layered hexagonal (held flat) AlN with Zn on 16.7% of the cation sites and Si on 16.7% of the cation sites (clamped to the wurtzite phase's (0001) plane at -2% biaxial strain, one quasi-random Al32Zn8Si8N48 cell) was studied in HSE06 on r2SCAN+rVV10 geometries (remark: not checked against measurements), where its top of the valence band relative to that in the wurtzite film after aligning at the anion sites equals 0.17 eV and its conduction band offset (this phase's CBM minus the wurtzite film's, aligned on the anions) equals -0.31 eV.

AlN in the flat-layer P6_3/mmc-type hexagonal structure (planarity imposed), cation sites 6.25% occupied by Si and 2.08% vacant for charge neutrality (clamped to the wurtzite phase's (0001) plane at -3% biaxial strain, one quasi-random Al44Si3N48 cell) was studied in HSE06 on r2SCAN+rVV10 geometries (remark: not checked against measurements), where its top of the valence band relative to that in the wurtzite film after aligning at the anion sites equals -0.23 eV and its conduction band offset (this phase's CBM minus the wurtzite film's, aligned on the anions) equals 0.37 eV.

Within HSE06 on r2SCAN+rVV10 geometries, Al$_{0.75}$Sc$_{0.25}$N in the flat-layer P6_3/mmc-type hexagonal structure (planarity imposed), cation sites 6.25% occupied by Si and 2.08% vacant for charge neutrality (clamped to the wurtzite phase's (0001) plane at -1% biaxial strain, one quasi-random Al32Sc12Si3N48 cell) (remark: not checked against measurements) is found to have a top of the valence band relative to that in the wurtzite film after aligning at the anion sites of 0.51 eV and a conduction band offset (this phase's CBM minus the wurtzite film's, aligned on the anions) of -0.41 eV.